An As_P center in WTiCP (R3m, #160) (site fraction 1/7) was studied in PBEsol, where its lattice parameter along the a axis equals 3.138 angstrom, its c lattice constant equals 17.66 angstrom, its avg. dopant–NN distance (6 neighbors) equals 2.613 angstrom and its volumetric strain based on volume per atom equals 0.813 %.